Calculated properties

DFT (PBE) predicts that tetragonal BeSO4 (at p = 2 GPa) (remark: without LO-TO splitting) has a top zone-centre optical mode of 1076 cm-1.

SevenNet-0 (machine-learned potential) gives Mg4Zn4S5Se3 (R3m) a bulk modulus B of 57 GPa.

DFT (PBEsol) gives LiAgGa2 (Fm-3m) a mean atomic volume of 15.8 Å³/atom.

PET-OMat-S (machine-learned potential) gives V2NiGaN (P4/mmm) an elastic tensor component C44 of 90.05 GPa.

r2SCAN meta-GGA predicts that Li3MnB3O7 (P-1) has a net magnetic moment μ of 0.00 μB per atom.

r2SCAN meta-GGA predicts that BaSnZr2O6 (P4/mmm) has a calculated bandgap energy of 3.49 eV.

r2SCAN meta-GGA predicts that Ba3Sn2 (P43212) (-0.5% uniaxial strain along [001]) has a mean ε_trans of 0.143 %.

MACE-MPA-0 (machine-learned potential) predicts that Sn4As (I4/mmm) has an E_form of 0.08 eV per atom.

DFT (PBEsol) predicts that BaSrHf2O6 (P4/mmm) (uniaxial strain ∥ [100]: -0.8%) has a mean atomic volume of 14.0 Å³/atom.

WC predicts that SnSi (Pmma) has an electronic density of states near the Fermi level (within about 0.2 eV) of 0.141 states/eV per atom.

r2SCAN meta-GGA predicts that ScTiCu2 (P4/mmm) (-3.6% biaxial strain in the (001) plane) has a calculated bandgap energy of 0.00 eV.

DFT (PBEsol) gives Hf2Mo3C5 (R-3m) a mean atomic volume of 10.9 Å³/atom.

DFT (PBEsol) gives TaC (P-62m) an electronic density of states near the Fermi level (within about 0.2 eV) of 0.638 states/eV per atom.

PET-OMAD-S (machine-learned potential) gives Hf2ZrTiO8 (P-4m2) (at 1.5 GPa) a mean atomic volume of 10.5 Å³/atom.

PW91 gives InBi (P63mc) a calculated bandgap energy of 0.00 eV.

r2SCAN+D3(BJ) predicts that 1T-PtSe2 (P-3m1) has an electronic density of states near the Fermi level (within about 0.2 eV) of 0.158 states/eV per atom and a Fermi-surface average of vF of 3.380 10⁵ m/s.